Crystal	Symmetry	System	Functional	Remark	Result
WC (tungsten carbide)	P-6m2	Sb_C center	PBEsol on r²SCAN geometries	not checked against measurements	defect formation energy of dissolved Sb, carbon chemical potential from diamond, Sb from its bulk 8.65 eV
Ag atom inserted into amorphous HfSiO4	-	charge state +2, EF at midgap, averaged over the lowest-energy site of each cell	r²SCAN+rVV10 on r²SCAN geometries	not checked against measurements; a learned potential made the glass	solution energy relative to bulk Ag 2.85 eV; dissolution energy with respect to a free Ag atom -0.33 eV
Zn atom inserted into amorphous La2O3	-	charge state +1, EF at midgap, averaged over the lowest-energy site of each cell	PBEsol on r²SCAN geometries	not checked against measurements; a learned potential made the glass; charge or spin leaves the guest in some cells; the glass settled further in some cells	solution energy relative to bulk Zn 0.66 eV; dissolution energy with respect to a free Zn atom -0.92 eV
W2N (ditungsten nitride)	I41/amd	Si_W center	r²SCAN	not checked against measurements; the host's order may not be its lowest; the ideal crystal is unstable in this method	defect formation energy of dissolved Si, chemical potentials fixed by bulk Si and bulk W 0.44 eV